## Cu2HgSnTe4 in I-42m
HSE06 with spin–orbit coupling results
σ_aa/τ at zero doping and T = 300 K: 0.030 ×10¹⁸ per Ω m s
σ_aa/τ at zero doping and T = 600 K: 0.54 ×10¹⁸ per Ω m s
σ_aa/τ at zero doping and T = 900 K: 1.9 ×10¹⁸ per Ω m s
intrinsic electrical conductivity in the c direction divided by the relaxation time at 300 K: 0.033 ×10¹⁸ per Ω m s
intrinsic electrical conductivity in the c direction divided by the relaxation time at 600 K: 0.55 ×10¹⁸ per Ω m s
intrinsic electrical conductivity in the c direction divided by the relaxation time at 900 K: 1.8 ×10¹⁸ per Ω m s

## Ba3Sb2P in #189
r2SCAN with spin–orbit coupling results
remark: The undoped crystal's own electrons and holes change the coefficient by 10 μV/K or more up to 10¹⁹ per cm³ at 600 K and up to 10²⁰ at 900 K, and the second set's often at heavier doping and lower temperature too. Those values, of which some even have their sign reversed, hang on the gap, and on giving electrons and holes the same relaxation time. r2SCAN usually makes a gap too narrow. HSE06 gives these bands a gap of 0.62 eV
electrical conductivity per relaxation time σ/τ of the undoped material at 300 K: 0.0012 ×10¹⁸ per Ω m s
electrical conductivity per relaxation time σ/τ of the undoped material at 600 K: 0.16 ×10¹⁸ per Ω m s
electrical conductivity per relaxation time σ/τ of the undoped material at 900 K: 1.1 ×10¹⁸ per Ω m s

## CdZnSe2 in Cm
r2SCAN with spin–orbit coupling results
undoped electrical conductivity over relaxation time along the best-conducting direction at 900 K: 0.0020 ×10¹⁸ per Ω m s
σ/τ (no doping, second principal direction, T = 900 K): 0.0020 ×10¹⁸ per Ω m s
intrinsic conductivity per relaxation time σ/τ at 900 K along the least conductive axis: 0.0019 ×10¹⁸ per Ω m s

## TaSiAs in P4/nmm
HSE06 with spin–orbit coupling results
σ_aa/τ at zero doping and T = 300 K: 110 ×10¹⁸ per Ω m s
σ_aa/τ at zero doping and T = 600 K: 120 ×10¹⁸ per Ω m s
σ_aa/τ at zero doping and T = 900 K: 130 ×10¹⁸ per Ω m s
intrinsic electrical conductivity in the c direction divided by the relaxation time at 300 K: 130 ×10¹⁸ per Ω m s
intrinsic electrical conductivity in the c direction divided by the relaxation time at 600 K: 120 ×10¹⁸ per Ω m s
intrinsic electrical conductivity in the c direction divided by the relaxation time at 900 K: 120 ×10¹⁸ per Ω m s

## WMoSe3S in #187
HSE06 with spin–orbit coupling results
electrical conductivity per relaxation time σ/τ of the undoped material at 600 K: 0.0019 ×10¹⁸ per Ω m s
electrical conductivity per relaxation time σ/τ of the undoped material at 900 K: 0.040 ×10¹⁸ per Ω m s

## Ag2ZnSnTe4 in I-4
HSE06 with spin–orbit coupling results
σ_aa/τ at zero doping and T = 600 K: 0.0030 ×10¹⁸ per Ω m s
σ_aa/τ at zero doping and T = 900 K: 0.058 ×10¹⁸ per Ω m s
intrinsic electrical conductivity in the c direction divided by the relaxation time at 600 K: 0.0030 ×10¹⁸ per Ω m s
intrinsic electrical conductivity in the c direction divided by the relaxation time at 900 K: 0.053 ×10¹⁸ per Ω m s

## WC-type NbN
r2SCAN with spin–orbit coupling results
remark: The undoped crystal's own electrons and holes change the coefficient by 10 μV/K or more up to 10²⁰ per cm³ at 300 K, up to 10²¹ at 600 K and up to 10²¹ at 900 K, and the second set's often at heavier doping and lower temperature too. Those values hang on the overlap, and on giving electrons and holes the same relaxation time. r2SCAN can close a real gap. HSE06 gives these bands no gap
electrical conductivity per relaxation time σ/τ of the undoped material at 300 K: 32 ×10¹⁸ per Ω m s
electrical conductivity per relaxation time σ/τ of the undoped material at 600 K: 35 ×10¹⁸ per Ω m s
electrical conductivity per relaxation time σ/τ of the undoped material at 900 K: 41 ×10¹⁸ per Ω m s

## BiIn2S4 in #74
r2SCAN with spin–orbit coupling results
remark: The undoped crystal's own electrons and holes change the coefficient by 10 μV/K or more up to 10²¹ per cm³ at 300 K, up to 10²¹ at 600 K and up to 10²¹ at 900 K, and the second set's often at heavier doping and lower temperature too. Those values, of which some even have their sign reversed, hang on the overlap, and on giving electrons and holes the same relaxation time. r2SCAN can close a real gap. HSE06 gives these bands no gap
intrinsic electrical conductivity in the c direction divided by the relaxation time at 300 K: 170 ×10¹⁸ per Ω m s
intrinsic electrical conductivity in the c direction divided by the relaxation time at 600 K: 170 ×10¹⁸ per Ω m s
intrinsic electrical conductivity in the c direction divided by the relaxation time at 900 K: 160 ×10¹⁸ per Ω m s